First-principles data

transition-state theory on r2SCAN+rVV10 gives a single Cu adatom on W(110) with 0.25 ML Ga substituted into the top layer (remark: not checked against measurements; the added element's arrangement is assumed; the prefactor is assumed, and may be tenfold off) an atomic exchange rate per path, adatom with surface atom, at 25 °C of 0.0097 s⁻¹, an atomic exchange rate per path, adatom with surface atom, at 100 °C of 6.8 s⁻¹, an atomic exchange rate per path, adatom with surface atom, at 250 °C of 12000 s⁻¹ and an atomic exchange rate per path, adatom with surface atom, at 400 °C of 770000 s⁻¹.